Calculated properties

When ZrPt7Si5Ge3 (Pm) is calculated with PBE, the average volume per atom is 16 Å³ per atom.

When Ga2AlAs3 (P3m1) (under biaxial strain of -1.5% in the (0001) plane) is calculated with PBEsol, the strain perpendicular to the (0001) plane is 0.742 %.